| Crystal | Space group | Case | Functional | Remark | Result |
|---|---|---|---|---|---|
| gaseous TeBr3⁻ | - | singlet, anion of: tellurium tribromide | ωB97X-D3(BJ) | - | Hirshfeld charge on the Te atom 0.10 e; least positive Hirshfeld charge on one Br atom -0.45 e; most positive Hirshfeld charge on one Br atom -0.20 e |
| dipolar dissociation (DD) of an isolated GaCl2(OCH2CF3) molecule by electron impact to give GaCl2⁻ and isomerized OCH2CF3⁺ | - | - | r2SCAN-D4//ωB97X-D3(BJ) | not checked against measurements | thermochemical threshold energy at 0 K 8.57 eV |
| low-density a-InGaZnO4 model with ρ = 5.53 g·cm⁻³ | - | In atom (with a share of the trapped electrons; neighbours O at 2.22, 2.23 and 2.26 Å; H at 1.82 Å; nearest metal In at 2.84 Å; 1.82 Å from the defect) at an O vacancy holding one H (charge -1; as H on metal; the missing O was bonded to 4 In; nearest metals In at 1.9 Å, In at 2.0 Å, In at 2.5 Å, In at 2.7 Å and Ga at 3.6 Å) | r2SCAN meta-GGA | a learned potential made the glass; metals trap two of the electrons, and in HSE06 such forms are almost never as stable as charge +1; includes a lasting rearrangement of the glass | gain of s electrons in the atom's sphere (relative to the same atom without the defect) 0.12 |
| a-In–Ga–Zn–O with cation ratio In:Ga:Zn = 3:1:1 | - | O atom (of a hydroxyl; neighbours In at 2.18 Å (which has 6 O), In at 2.30 Å (6 O), In at 2.42 Å (5 O); H at 0.972 Å; 0.97 Å from the defect) at interstitial H (charge -1; as a hydroxyl; nearest metals In at 2.7 Å, In at 2.8 Å, In at 2.9 Å, In at 3.0 Å and Zn at 3.1 Å) | r2SCAN meta-GGA | such values missed their lab check; a learned potential made the glass; metals trap two of the electrons, and in HSE06 such forms are almost never as stable as charge +1; includes a lasting rearrangement of the glass | quadrupole coupling C_Q of ¹⁷O -6.77 MHz; field-gradient asymmetry η 0.28 |
| cleavage of hydrogen from surface-bound CH3CHCH, with CH3CHC and H both staying adsorbed, on Al3Ti(110) terminated by aluminum | - | - | r2SCAN+rVV10//rev-vdW-DF2 | not checked against measurements | reaction energy (each species adsorbed separately) 0.13 eV |
| wurtzite GaN | - | H_i-N_i, charge +1, C1 symmetry, local vibrational mode: the 2nd highest of 7, a bend or wag of H across its bond to N | r2SCAN meta-GGA | - | share of the mode's kinetic energy (on the defect's H) 0.88; share of the mode's kinetic energy (on an N 1.34 Å from the defect's N) 0.07; share of the mode's kinetic energy (on the defect's N) 0.04; angle of the motion from the c axis (for the defect's H) 55 degrees |
| free-standing (011) slab of polar orthorhombic (Pca21) Hf0.5Zr0.5O2 with 8 cation layers | - | P along c, Hf and Zr ordered on alternate planes, 1×2 in-plane supercell, transfer of 1 O²⁻ per 75 Å² from the negative side to the positive side | r2SCAN+rVV10 | not checked against measurements | change from the bulk in the spacing between cation layers 7 and 8 (counted from the polarization's positive face) -9.8 % |
| hydroxylated (111) surface of bixbyite-type In2O3, bearing 3.4 bridging OH groups per square nanometre | - | reaction O-H* + InCp → O-In* + CpH (first ligand exchange), A = 1.78 nm² per surface cell | transition-state theory on rev-vdW-DF2//r2SCAN+rVV10 | r2SCAN+rVV10 missed its lab check on barriers; a higher saddle may lie on the way; a lower path may exist | log10 of the rate of crossing the barrier in s⁻¹ (from the gas at 1 Torr, per free site, 400 °C) 2.4; log10 of the rate constant of crossing the barrier in s⁻¹ (from the adsorbed state, 100 °C) -5.3; log10 of the rate constant of crossing the barrier in s⁻¹ (from the adsorbed state, 200 °C) -1.4; log10 of the rate constant of crossing the barrier in s⁻¹ (from the adsorbed state, 300 °C) 1.2; log10 of the rate constant of crossing the barrier in s⁻¹ (from the adsorbed state, 400 °C) 3.0 |
| BuOH adsorbed on β-Si3N4(0001) with 6.0 NH2 and 6.0 NH per nm² | - | non-dissociative adsorption, θ = 0.67 nm⁻² | r2SCAN+rVV10 | - | deformation energy of the surface 0.20 eV; deformation energy of the adsorbate 0.08 eV; interaction energy of the deformed adsorbate and surface -0.99 eV; nonlocal dispersion term of the adsorption energy -0.28 eV |
| HCOOH(a) → HCOO(a) + H(a) on the Ir(111) surface with a preadsorbed fluorine density of 11.6 atoms/nm² | - | in-plane cell area 1.03 nm² | harmonic transition-state theory on r2SCAN+rVV10//rev-vdW-DF2 | the same calculation in rev-vdW-DF2 missed its lab check on clean surfaces' barriers; the barrier may be too high, as the path starts above the reactants' lowest state | log10 of the forward rate constant in s⁻¹ (200 °C) 3.5; log10 of the forward rate constant in s⁻¹ (300 °C) 5.2; log10 of the forward rate constant in s⁻¹ (400 °C) 6.3; log10 of the backward rate constant in s⁻¹ (300 °C, per site at unit coverages) 3.4 |
| the gas-phase dissociative electron attachment e⁻ + CF2ClI → CF2Cl⁻ + I | - | - | CCSD(T)//ωB97X-D3(BJ) | not checked against measurements | thermochemical threshold energy at 0 K 0.01 eV |
| H-covered Si(001)-2×1 | - | reaction SiH4(g) + H* → SiH3* + H2(g) (exchange with a surface group; the two bonds swap partners) at a surface Ge atom next to Ge, 2.36 nm² cell | transition-state theory on rev-vdW-DF2//r2SCAN+rVV10 | not checked against measurements | log10 of the rate of crossing the barrier in s⁻¹ (from the gas at 1 Torr, per free site, 400 °C) -12.2; log10 of the rate of crossing the barrier in s⁻¹ (from the gas at 1 Torr, per free site, 600 °C) -8.5; log10 of the rate of crossing the barrier in s⁻¹ (from the gas at 1 Torr, per free site, 800 °C) -6.1; log10 of the rate of crossing the barrier in s⁻¹ (from the gas at 1 Torr, per free site, 1000 °C) -4.5 |
| AlH3Cl(a) → AlH2Cl(a) + H(a) on CoAl(110)-Al/Co | - | - | RPBE//rev-vdW-DF2 | the barrier may be too low, as DFT didn't follow the whole path | activation barrier from the adsorbed reactant 0.04 eV |
| BN | F-43m | interstitial Fe, charge +2, no free-carrier scattering, 1e20 defects/cm³ | r2SCAN + T-matrix and Boltzmann transport | this method missed its lab check on dopants that give free carriers; the defect's scattering is probably a little low; rough, as a distortion around the defect is nearly unstable | lattice thermal conductivity at 300 K (with only the defect's force-constant change, as if it had no mass) 242 W/(m K) |
| gas-phase reaction [Ca(NH2)2]2 → 2 Ca(NH2)2 | - | - | r2SCAN-D4//PBE0-D3(BJ) | not checked against measurements | dissociation enthalpy at 298 K 292.6 kJ/mol |
| gas-phase reaction SnH3(NMe2) → SnH4 + MeN=CH2 | - | - | transition-state theory on CCSD(T)//PBE0-D3(BJ) | not checked against measurements | log10 of the high-pressure rate constant in s⁻¹ (200 °C) -16.6; log10 of the high-pressure rate constant in s⁻¹ (300 °C) -11.3; log10 of the high-pressure rate constant in s⁻¹ (400 °C) -7.7 |
| isolated system of one neutral chlorine atom and one neutral tantalum atom | - | lowest-lying state found, taken as positive with the positive pole at Ta | scalar-relativistic r2SCAN | - | dipole moment (0.7 Å apart) -0.78 D; dipole moment (0.8 Å apart) -1.27 D; dipole moment (0.9 Å apart) 0.08 D; dipole moment (1 Å apart) 0.74 D; dipole moment (1.1 Å apart) -1.17 D; dipole moment (1.2 Å apart) -0.70 D |
| polar Pca2_1 Hf0.5Zr0.5O2(001) slab between the (110) faces of two molybdenum electrodes shorted together | - | 8 cation planes thick, ordered alloy, bcc Mo strained to fit the film, abrupt single-domain model, polarization counted from cubic fluorite, with 1 O removed for each outermost cation at its top interface, polarized away from the top interface | RPBE on r2SCAN+rVV10 geometries | not checked against measurements | out-of-plane electric field in the film (negative if it opposes the polarization) 0.9 MV/cm |
| tetragonal (P42/nmc) Hf0.5Zr0.5O2 with Se on 3.12% of the anion sites | - | cell and ions relaxed to zero stress, single Hf16Zr16O62Se2 SQS cell | r2SCAN+rVV10 | the tetragonal cell is distorted, and is tetragonal only on average | effective coordination number of Se 3.9; mean bond length of Se 2.641 Å |
| a (111) superlattice of perovskite SrTiO3 and LaScO3 | - | 2 and 2 cation planes in turn, stress-free, space group P1, pseudocubic axes a ≤ b ≤ c, single domain at 0 K and fixed strain | r2SCAN+rVV10 with PBEsol's Born charges and ε∞ | this method missed its lab check; the cell is polar, so this may be a frozen ferroelectric's response; omits the quantum motion that keeps real SrTiO3 non-polar | lowest principal static permittivity 43.8; middle principal static permittivity 49.0; highest principal static permittivity 52.0 |
| Al atom occupying an Ru site in amorphous Ru72B28 | - | avg. over sites | PBEsol on r2SCAN geometries | not checked against measurements; a learned potential made the glass | substitution energy (against bulk Al and bulk Ru) -1.08 eV |
| Si–N bond scission in aqueous Si(CH3)2(NH2)-NHSiH3, a molecular model of SiCN, by H2O with the aid of H3PO4 | - | associative attack at 1 molar etchant, with 3 more water molecules included explicitly | ωB97M-V/C-PCM//B3LYP-D4 | this method missed its lab check | Gibbs energy of the reactant complex relative to the separated reactants (25 °C) -7.5 kJ/mol; Gibbs energy of the first transition state relative to the separated reactants (Si-O forms, 25 °C) 32.3 kJ/mol; Gibbs energy of the first intermediate relative to the separated reactants (adduct, 25 °C) 14.8 kJ/mol; Gibbs energy of the second transition state relative to the separated reactants (2 H transfers, 25 °C) 42.2 kJ/mol; Gibbs energy of the second intermediate relative to the separated reactants (adduct, 25 °C) -22.3 kJ/mol; Gibbs energy of the third transition state relative to the separated reactants (Si-N breaks, 25 °C) -11.9 kJ/mol |
| Mo(110)-(2×1) with 0.5 ML of O in threefold hollow sites | - | Cl atom (bonded to Hf; one of 2 alike) of intact adsorbed HfCl4, at a coverage of 0.89/nm² | r2SCAN ΔSCF on r2SCAN+rVV10 geometries | its lab check passed, but had no case like this; at best metastable, as a reacted form is lower | core-level Cl 2p3/2 binding energy (from the Fermi level, calibrated to one measured line) 198.61 eV |
| clean (110) surface of GaAs | - | N atom (in C6H18HfN3; bonded to 2 C and Hf, and to Ga of the surface) of the adsorbed product of the step Hf(NMe2)4 → Hf(NMe2)3* + NMe2*, at a coverage of 0.74/nm² | r2SCAN ΔSCF on r2SCAN+rVV10 geometries | not checked against measurements; the product may have lower forms | core-level N 1s binding-energy shift (relative to N bonded to 2 C and Hf in gaseous Hf(NMe2)4) 0.92 eV; initial-state part of the N 1s shift (relative to N bonded to 2 C and Hf in gaseous Hf(NMe2)4) 2.66 eV; final-state (screening) part of the N 1s shift (relative to N bonded to 2 C and Hf in gaseous Hf(NMe2)4) -1.74 eV |
| ZrCu2Cd | Fm-3m, cubic | r2SCAN-relaxed structure | r2SCAN + Boltzmann transport with a constant mean free path | this method missed its lab check | ordinary weak-field Hall coefficient at 295 K (negative if electron-like) 3.74 ×10⁻¹⁰ m³/C |
| 2×1-reconstructed (100) face of germanium with one hydrogen atom chemisorbed on every dimer atom | - | band of the bend of GeH bonded to three Ge (16 modes per cell), in-plane cell area of 1.3 nm² | DFT (PBEsol) | - | harmonic wavenumber (intensity-weighted mean) 529 cm-1 |
| hydroxylated (0001) surface of α-Al2O3 with a bridging OH density of 15.3 nm⁻² | - | F atom (bonded to Si; accepting 2 H bonds from O; one of 4 alike) of intact adsorbed SiF4, at a coverage of 0.73/nm² | r2SCAN on r2SCAN+rVV10 geometries | a bond of the surface opens | Bader charge of F (ground state) -0.84 e; Bader charge of F (with the core hole, counting its charge) -0.03 e; adsorbate's gain of Bader electrons with the core hole (which overstates the charge transfer) 0.12; range of the initial-state F 1s shifts over the like atoms (highest less lowest) 0.38 eV |
| germanium-doped ZrO2 in the polar Pca2_1 phase, Ge on 6.25% of cation sites | - | ε = +1% (biaxial), (111) film, Zr30Ge2O64 SQS supercell, uniform P reversal, spacer and polar layers trading places | HSE06 on r2SCAN+rVV10 geometries | not checked against measurements | switching barrier 13.8 meV per formula unit |
| tetragonal SrTiO3 | I4/mcm | vacancy of O next to a vacancy of Ti, charge -1, spin 1/2, on the O site with 4 Sr and 2 Ti at a mean 2.49 Å, about C1 symmetry, nucleus: O with 2 Ti at 1.88 to 2.08 Å and 2 Sr at 2.74 to 2.75 Å, 2.32 Å from the atom with the most spin | r2SCAN on HSE06 geometries | this charge is never the stable one; some of the distortion may be the host's own; in a test radical the isotropic part was over 25% off the all-electron value | isotropic ¹⁷O hyperfine coupling a -56.0 MHz; axial ¹⁷O hyperfine coupling b (A∥ = a + 2b) -42.2 MHz |
| rutile TiO2 | P42/mnm, tetragonal | Mg_Ti defect, q = -1, S = 1/2, approximate Cs symmetry | DD-PBE0 on HSE06 geometries | this charge is never the stable one | net spin on all the Mg atoms 0.00 electrons; net spin on all the O atoms 1.06 electrons; net spin on all the Ti atoms -0.06 electrons |
| the gas-phase dissociative ionization e⁻ + AgCl(PH3) → Ag(PH3) + Cl⁺ + 2 e⁻ | - | - | CCSD(T)//ωB97X-D3(BJ) | not checked against measurements | thermochemical threshold energy at 0 K 17.21 eV |
| aqueous conversion of [Cu(C5H5N)(H2O)4]²⁺ (square pyramidal, doublet, ligand bound by 1 ring N) to [Cu(C5H5N)(H2O)5]²⁺ (octahedral, doublet, ligand bound by 1 ring N) | - | balanced by liquid water; ligand, in any protonation state: pyridine | LC-ωPBE-D3(BJ)/SMD//B3LYP-D4 with no outer waters | not checked against measurements | standard Gibbs energy change at 25 °C 7.8 kJ/mol |